First-principles data

Pbam Bi2Al4O9(001) on Pnma Sr2Si(001) by r²SCAN+rVV10 with HSE06 band edges -> hole barrier from Bi2Al4O9 into Sr2Si -2.98 eV, electron barrier from Sr2Si into Bi2Al4O9 0.09 eV
SiO2(amorphous)/HfO2(largely crystalline) with a layer of 50% Be–50% Ra mixed oxide by r²SCAN with HSE06's opening (remark: a learned potential made the glass) -> calculated slab bandgap 4.794 eV
Ba contact to BeTe(110) by r²SCAN with HSE06 band edges (remark: this method failed a lab check: a barrier's change between two contacts on one III–V crystal; this method failed a lab check: a barrier's change between two nitrides or other such compounds on Si or Ge) -> electron barrier height 0.98 eV, hole barrier height 1.42 eV
MgAu contact to β-Ga2O3(001) by r²SCAN with HSE06 band edges (remark: this method failed its lab check) -> electron barrier height 0.01 eV, hole barrier height 4.17 eV
TiAl(101) on top of YOF(0001) by r²SCAN+rVV10 -> vertical distance across the interface 1.53 Å
Zr5Ge3 contact to InP(100) by DFT (r2SCAN) -> interface energy per unit area -0.34 J/m²
hexagonal La(0001) grown on MnF2(100) by r²SCAN+rVV10 (remark: this method failed a lab check: work of separation) -> work of separation 1.07 J/m²
HfSi2 contact to Si(100), with Y segregation by DFT (r2SCAN) -> interface energy per unit area 0.51 J/m²
Pnma LaRhO3(001) on Pnma SrZrO3(001) by r²SCAN+rVV10 -> work of separation 3.20 J/m², shortest film–substrate distance 2.05 Å, interface dipole (ID) 0.10 eV
Cu3Au(111) on top of RuO2(100) by r²SCAN+rVV10 -> work of separation 1.72 J/m², work of adhesion (lesser of the work of separation and twice the metal surface energy) 1.72 J/m², equilibrium wetting angle θ_eq 87 degrees, vertical distance across the interface 1.51 Å
MnAl(001) grown on TaAs(001) by r²SCAN+rVV10 -> shortest film–substrate distance 2.47 Å
crystalline Rh3Nb on amorphous ZrO2 with 2 O/nm² between them by r²SCAN with HSE06 band edges (remark: a learned potential made the glass; doubtful) -> hole barrier height 3.439 eV
YS on AlAs(001) by r²SCAN with HSE06 band edges (remark: this method failed its lab check) -> electron barrier height 1.41 eV, hole barrier height 0.58 eV
amorphous Al2O3/crystalline Rh3Ti interface, with 4.5 interfacial O atoms per nm² by r²SCAN with HSE06 band edges (remark: a learned potential made the glass; doubtful) -> hole barrier height 3.308 eV
Se substituting for As at the Al0.25Ga0.75As/GaAs(001) heterointerface, 0.78×10¹⁴ per cm² by DFT (r2SCAN) -> ΔE_seg (GaAs bulk → interface) -0.03 eV, ΔE_seg (Al0.25Ga0.75As bulk → interface) 0.00 eV
Sr3SiO5(110) grown on rhombohedral MoS2(0001) by r²SCAN+rVV10 -> work of separation 0.39 J/m², shortest film–substrate distance 2.83 Å, interface dipole (ID) -0.85 eV